1. amorphous SiO2 with 4.1 OH/nm², band of the rock of CH3 bonded to N (mixed with the rock of CH3 bonded to C; the lower in wavenumber of 2 such; 4 modes per cell) at the reacting site after the step O-H* + O-Hf(NEtMe)3* → (O)2Hf(NEtMe)2* + HNEtMe (earlier: Hf(NEtMe)4 binds at O-H and loses NEtMe as HNEtMe), cell covering 1.5 square nanometres: r2SCAN+rVV10 (remark: one small patch, and a learned potential made the glass; the product may have lower forms) contribution of the assigned motion to the band 50 %
2. clean Si(001)-2×1, reaction H2O(g) → OH* + H* (dissociative adsorption) at the two atoms of one dimer (bare Si and bare Si), 2.36 nm² cell: transition-state theory on RPBE//r2SCAN+rVV10 (remark: r2SCAN+rVV10 missed its lab check on barriers) log10 of the reaction rate per free site in s⁻¹ from the gas at 1 Torr and 600 °C 2.7, log10 of the reaction rate per free site in s⁻¹ from the gas at 1 Torr and 800 °C 2.7, log10 of the reaction rate per free site in s⁻¹ from the gas at 1 Torr and 1000 °C 2.7, log10 of the surface reaction rate constant in s⁻¹, starting from the adsorbed state, at 400 °C 10.7, log10 of the surface reaction rate constant in s⁻¹, starting from the adsorbed state, at 600 °C 11.1, log10 of the surface reaction rate constant in s⁻¹, starting from the adsorbed state, at 800 °C 11.4
3. antipolar orthorhombic (Pbca) Hf0.5Zr0.5O2 with La on 6.25% of the cation sites and compensating vacancies on 1.56% of the O sites, clamped to the polar phase's (111) plane at +1% biaxial strain, in its own lowest orientation, one quasi-random Hf15Zr15La2O63 cell: r2SCAN+rVV10 mean net Bader charge of La 2.14 e, mean net Bader charge of Hf 2.73 e, mean net Bader charge of Zr 2.68 e, mean net Bader charge of O -1.36 e
4. AlN in P6_3mc, No. 186, lattice N atom given an initial recoil energy, wurtzite phase, primary knock-on atom with 4 Al nearest neighbors, 192-atom simulation cell, T = 0 K, initial velocity along [0.11 0.08 -0.19 -1], 10° from the vector to a nearest neighbor, aimed 0.3 Å wide of the Al atom 1.9 Å ahead, one 51.4 eV recoil event: PBEsol on r2SCAN geometries (remark: not checked against measurements) trajectory's peak potential energy above that of the defect-free crystal 34.89 eV
5. amorphous InGaZnO4, Ga atom (bonded to 5 O; to 4 O without the defect; 2.40 Å from the defect) at interstitial H (charge -1; as a hydroxyl; nearest metals Ga at 2.3 Å, Ga at 2.4 Å, Zn at 2.4 Å, In at 2.6 Å and Zn at 2.7 Å): r²SCAN (remark: such values missed their lab check; a learned potential made the glass; it may ionize in a larger cell; metals trap two of the electrons, and in HSE06 such forms are almost never as stable as charge +1; includes a lasting rearrangement of the glass) ⁷¹Ga quadrupole coupling constant (C_Q) -13.1 MHz, asymmetry ηQ of the quadrupole coupling tensor 0.75
6. interstitially dissolved O at the (101)[010] symmetric tilt boundary in θ-CuAl2, one segregated atom for every 0.92 nm² of boundary: r²SCAN (remark: not checked against measurements; a lower structure of the clean boundary exists) change in ideal work of separation per segregant atom, Rice-Wang thermodynamic model, segregant remaining at its as-fractured site (negative if embrittling) 0.46 eV, change in work of separation per unit area (solute left in its as-cleaved position) 0.08 J/m^2, bulk-to-free-surface segregation energy of an interstitial solute in CuAl2, solute left as cleaved (negative ⇒ segregation favoured) -0.09 eV
7. H at an interstitial site in amorphous In-Ga oxide (In:Ga = 1:1 at. ratio), averaged across sites: DD-PBE0 (remark: a learned potential made the glass; leaves out levels buried in the valence band, so may be too shallow) position of the filled H Kohn–Sham state relative to the CBM at charge -1 -3.08 eV
8. amorphous TiO2 with 4.1 OH/nm², reaction Ru(tmm)(CO)3 → Ru(tmm)(CO)2* + CO (Ru(tmm)(CO)3 = tricarbonyl(trimethylenemethane)ruthenium) at a full inhibitor layer of trimethoxy(propyl)silane (bound by Si(nPr)(OMe)3 + H* → SiC5H13O2* + CH4O; 2.0 per nm²), less one molecule per cell,, cell footprint 1.46 nm²: r2SCAN+rVV10 (remark: an unconfirmed saddle; one patch of a glass that a learned potential made) QTAIM charge of the reacting O atom at the transition state -1.17 e, QTAIM charge of the reacting Ru atom at the transition state 0.88 e, QTAIM charge of the reacting C atom at the transition state 1.17 e
9. single Ir adatom at a B-type step on Ir(111) with 50% Sb in the edge row, at every other site: transition-state theory on RPBE with r2SCAN+rVV10's prefactor (remark: the same calculation in r2SCAN+rVV10 missed its lab check on barriers; the adatom is metastable, as it's lower once it enters or rearranges the surface; the added element's arrangement is assumed) step-down hop rate per path at 25 °C 0.00012 s⁻¹, step-down hop rate per path at 100 °C 0.20 s⁻¹, step-down hop rate per path at 250 °C 1000 s⁻¹, step-down hop rate per path at 400 °C 110000 s⁻¹
10. LuIrSi in Pnma, r2SCAN structure, axes b < a < c: GGA-PBEsol G/A (ballistic) across (111) 0.275 ×10¹⁵ S/m²
11. asymmetric (-3 7 -6)/(-3 1 -6) grain boundary with a misorientation of 47° in C11b WSi2: GGA-PBEsol (remark: not checked against measurements; a lower structure may exist) γGB 2.23 J/m^2
12. polar orthorhombic HfO2 (space group 29) with cation-site Mg at 9.38% and compensating O vacancies on 4.69% of the O sublattice, zero pressure, one Hf29Mg3O61 SQS: GGA-PBEsol (remark: not checked against measurements) a 5.185 angstrom, b-axis length 5.021 angstrom, lattice parameter c 5.050 angstrom